{"compound": "GeO2", "space_group": "Pa-3", "system": "at 6 GPa", "method": "PBE0@PBE", "theoretical direct band gap [eV]": 3.801, "observed": "GeO2 (rutile, P42/mnm) at ambient pressure: band gap 4.6 eV"}
{"compound": "W3MoS2Se6", "space_group": "Pm", "system": "+3% uniaxial strain along [010], other dimensions held", "method": "GFN1-xTB (tight binding)", "theoretical direct band gap [eV]": 1.447}
{"compound": "orthorhombic TlGaTi2S6", "space_group": "Pmm2", "method": "GGA-PBE", "theoretical direct band gap [eV]": 0.472}
{"compound": "orthorhombic Cd2SeSO8", "space_group": "Amm2", "system": "under biaxial strain of -1.6% in the (001) plane", "method": "HSE06@PBE", "theoretical direct band gap [eV]": 4.226}